1. hexagonal Na$_3$Ba$_3$Sb$_2$Bi (space group P$\bar{6}$2m, no. 189): HSE06 hybrid DFT theoretical band gap 1.25 eV
2. tetragonal CaCu$_2$GeS$_4$ (space group I$\bar{4}$2m, no. 121): HSE06 hybrid DFT theoretical band gap 2.58 eV
3. cubic Ti$_3$Sn (space group Pm$\bar{3}$m, no. 221), strained +3.38% in shear between [110] and [001]: HSE06 hybrid DFT theoretical band gap 0.00 eV
4. monoclinic Si$_5$Ge$_6$C (space group Pm, no. 6): r2SCAN+SOC theoretical band gap 0.00 eV
5. CsCl-type CsBr, (110)-plane biaxial strain: -0.8%: HSE06 hybrid DFT theoretical band gap 5.53 eV; vs experiment: unstrained CsBr (Pm-3m): band gap = 7.3 eV
6. hexagonal GdZnGa (space group P6$_3$/mmc, no. 194): GGA-PBEsol theoretical band gap 0.00 eV
7. KNaZnCdSbP (space group P3m1): GW (G₀W₀@HSE06) theoretical band gap 1.14 eV
8. monoclinic C$_{10}$H$_4$N$_2$S$_2$ (space group P2$_1$/c, no. 14), (010)-plane biaxial strain: +1%: rVV10 theoretical band gap 1.75 eV
9. orthorhombic MgAs$_2$ (space group Cmce, no. 64): r2SCAN meta-GGA theoretical band gap 0.24 eV
10. trigonal TaTi$_2$Se$_4$Te$_2$ (space group P3m1, no. 156), (0001)-plane biaxial strain: -2%: DFT-LDA theoretical band gap 0.00 eV
11. monoclinic BiAs$_2$PSe$_2$Te$_4$ (space group Pm, no. 6): MVS theoretical band gap 0.46 eV
12. orthorhombic Ga$_3$AlPAs$_3$ (space group Pmm2, no. 25), under uniaxial strain of +3% in the [100] direction: HSE06 hybrid DFT theoretical band gap 1.70 eV
13. orthorhombic UCo$_2$Ni$_2$In (space group Imm2, no. 44): v2-sregTM theoretical band gap 0.00 eV
14. InGa5P6 (space group Pmm2): HSE06@PBE theoretical band gap 2.14 eV
15. monoclinic AlNF (space group C2/m, no. 12), constrained to the InNF lattice: HSE06 hybrid DFT theoretical band gap 1.54 eV
16. rhombohedral Na$_2$Li$_2$SrP$_2$ (space group R$\bar{3}$m, no. 166): LC-ωPBE theoretical band gap 6.20 eV
17. cubic WAg$_{12}$ (space group Im$\bar{3}$, no. 204): HSE06 hybrid DFT theoretical band gap 0.00 eV
18. cubic CrAg$_3$Te$_4$ (space group P$\bar{4}$3m, no. 215): r2SCAN meta-GGA theoretical band gap 0.00 eV
19. tetragonal LaAlO (space group P4/nmm, no. 129), (001)-plane biaxial strain: +2%: HSE06 hybrid DFT theoretical band gap 0.00 eV
20. triclinic BeCu$_2$ZrS$_4$ (space group P1, no. 1): GGA-PBEsol theoretical band gap 0.64 eV
21. monoclinic LuI$_3$O$_9$ (space group P2$_1$/c, no. 14): HSE06 hybrid DFT theoretical band gap 5.37 eV
22. monoclinic Mg$_2$Pt$_{10}$As$_3$P (space group C2, no. 5): HSE06 hybrid DFT (remark: doubtful: it relaxed to a cell whose proportions differ from the given one's by over 8%) theoretical band gap 0.00 eV
23. trigonal Sn$_2$ZnCdTe$_4$ (space group P3m1, no. 156), (0001)-plane biaxial strain: +1%: sX-LDA theoretical band gap 0.34 eV
24. monoclinic La$_3$GeS$_2$ (space group C2/m, no. 12), ordered, space group Immm: HSE06 hybrid DFT theoretical band gap 0.00 eV
25. orthorhombic Zr$_3$Ni$_3$Al$_2$Ga (space group Amm2, no. 38): GGA-PBEsol theoretical band gap 0.00 eV
26. monoclinic Sn$_6$S$_5$ (space group C2/m, no. 12), under uniaxial strain of +1.6% in the [001] direction: GGA-PBEsol theoretical band gap 0.00 eV
27. Sn5Zn2Se3Te4 (space group Imm2): vdW-DF2 theoretical band gap 0.00 eV
28. triclinic C$_{12}$H$_{10}$CuN$_{12}$ (space group P$\bar{1}$, no. 2), (001)-plane biaxial strain: -1.5%: HSE06+D3(BJ) theoretical band gap 3.75 eV
29. rhombohedral Ni$_6$In (space group R$\bar{3}$, no. 148): r2SCAN meta-GGA theoretical band gap 0.00 eV
30. trigonal VSn$_4$S$_6$Se$_4$ (space group P3m1, no. 156): HISS theoretical band gap 0.00 eV
31. orthorhombic Cl (space group Cmce, no. 64): DSH (remark: doubtful: the step to a band edge, which was taken from another method's bands, may not hold here) theoretical band gap 6.55 eV
32. rhombohedral CsNa$_2$Au$_3$Sb$_2$ (space group R$\bar{3}$m, no. 166): OFR2 theoretical band gap 0.54 eV